Calculated properties

DFT (r2SCAN) run on CrP2 (C2/m) finished: Cr-3d N(EF) per eV per Cr atom = 0.43, P-3p N(EF) per eV per P atom = 0.062
DFT (r2SCAN) run on hexagonal La₆In₂Al (P-62m, no. 189) finished: incompressibility = 40 GPa
DFT (r2SCAN) run on tetragonal Y₃RuAg₂ (P4/mmm, no. 123) finished: imaginary part of the interband dielectric function at 0.5 eV = 47, imaginary part of the interband dielectric function at 0.75 eV = 31, imaginary part of the interband dielectric function at 1 eV = 26, imaginary part of the interband dielectric function at 1.25 eV = 19, imaginary part of the interband dielectric function at 1.5 eV = 16, imaginary part of the interband dielectric function at 2 eV = 13
r2SCAN+rVV10 run on monoclinic GaIrS₃ (P2₁/m, no. 11) finished: CBM effective mass = 1.10 m_0
r2SCAN+rVV10 run on monoclinic SrSbF (P2₁/m, no. 11) finished: first-neighbor distance r(Sr–F) = 2.53 Å, closest Sb–Sb contact distance = 2.96 Å
DFT (r2SCAN) run on monoclinic ordered Sr₁.₅Ca₀.₅CuO₃ (Cm, no. 8) finished: theoretical smallest valence-to-conduction band separation at the same k-point = 1.09 eV
r2SCAN+rVV10 run on monoclinic C₅H₄Br₂CuN (P2₁/c, no. 14) finished: CBM effective mass = 12.00 m_0
r2SCAN+rVV10 run on tetragonal Cs₄(SH)₂Se (I4/mmm, no. 139) finished: me* (DOS) = 0.50 m_0, Nc at 300 K = 8.8e+18 per cm³, energy separation between the two lowest conduction bands = 0.90 eV, hole mass = 7.2 m_0, m*_DOS,h = 9.7 m_0, effective density of states in the valence band at 300 K = 7.5e+20 per cm³
DFT (r2SCAN) run on orthorhombic Fe₂RuGe (Pmmm, no. 47) finished: n(Ge 4p) per atom summed over filled states = 3.0, centroid of the occupied Ge 4p PDOS (EF = 0) = -4.78 eV
DFT (r2SCAN) run on triclinic Cu₃(PO₄)₂ (P-1, no. 2) finished: rate of change of the band gap with pressure = -43.1 meV/GPa, theoretical volume deformation potential of the band gap aV = 2.61 eV, theoretical direct band gap deformation potential ∂Eg,dir/∂ln V = 2.05 eV, log-log slope of magnetic moment versus volume = 0.24, bulk modulus B = 60.6 GPa
DFT (r2SCAN) run on Na4PbGe2S6 (C2) finished: r2SCAN band gap without spin-orbit coupling = 2.36 eV [measured: Na4PbGe2S6 (monoclinic): band gap 2.43 eV]
DFT (r2SCAN) run on hexagonal ZrOsP (P-62m, no. 189) finished: free-carrier plasma energy without interband screening = 3.08 eV, minimum Drude plasma frequency over polarization directions = 2.16 eV, lowest volume plasmon energy Ep = 21.41 eV, fraction of incident sunlight absorbed by an opaque specimen = 48 %, visible light transmission (VLT) through a 10 nm film = 21 %, width of the hyperbolic frequency range = 0.00 eV